Calculated properties

According to r2SCAN+rVV10, the reaction Sn-O-H* + SiH(NMe2)3 → Sn-O-SiH(NMe2)2* + HNMe2 (next cycle's ligand exchange; following O-H* + SnCl4 → O-SnCl3* + HCl and then O-SnCl3* + H2O → O-SnCl2(OH)* + HCl and then O-SnCl2(OH)* + H2O → O-SnCl(OH)2* + HCl and then O-SnCl(OH)2* + H2O → O-Sn(OH)3* + HCl; the grafted Sn is bonded to one O and one OH of the surface) on (101)-oriented alpha-cristobalite SiO₂ with a silanol number of 4.9 OH/nm2 (all single silanols) (simulation cell of area 1.63 nm²) (remark: the starting surface has a lower form; so low a frequency is only rough) has a lower bound on the magnitude of the unstable-mode frequency at the transition state of 105 1/cm.
According to r2SCAN+rVV10, the reaction O-ZrCl3* + H2O → O-ZrCl2(OH)* + HCl (co-reactant's ligand exchange; following O-H* + ZrCl4 → O-ZrCl3* + HCl; the grafted Zr is bonded to one O and one OH of the surface) on amorphous HfO2 with 6.7 OH per nm² (1.19 nm² cell) (remark: one patch of a glass that a learned potential made; the saddle may be that of another motion; so low a frequency is only rough) has a lower bound on the magnitude of the unstable-mode frequency at the transition state of 189 1/cm.
At the r2SCAN+rVV10 level, the etch step (*Si)3Si(OH) + H2O(g) + NH3(g) → (*Si)2Si(OH)2 + *SiH + NH3(g) (H2O breaking the Si-Si back bond, with NH3 as the proton's relay) on slab of Si(111) whose top-layer atoms are each capped with one H (in-plane cell area of 1.15 nm²) (remark: the saddle covers only part of the step) shows a lower bound on the wavenumber of the unstable (imaginary) mode at the TS of 1147 1/cm.
According to r2SCAN+rVV10, the etch step (*Ge)(*GeH)2Ge• + CCl4(g) → (*Ge)(*GeH)2GeCl + CCl3(g) (the dangling bond taking Cl from CCl4) on slab of Ge(110) whose top-layer atoms are each capped with one H (in-plane cell area of 1.36 nm²) (remark: so low a frequency is only rough) has a lower bound on the wavenumber of the unstable (imaginary) mode at the TS of 42 1/cm.
According to r2SCAN+rVV10, the etch step *Al + *NH2 + HF(g) → *Al-F + NH3(g) (HF turning NH2 into NH3; once the site has reacted with 1 HF) on AlN(101̄0) with all outermost Al and N atoms singly capped by F and H respectively (in-plane cell area of 0.93 nm²) (remark: the saddle covers only a later part of the step; so low a frequency is only rough) has a lower bound on the wavenumber of the unstable (imaginary) mode at the TS of 85 1/cm.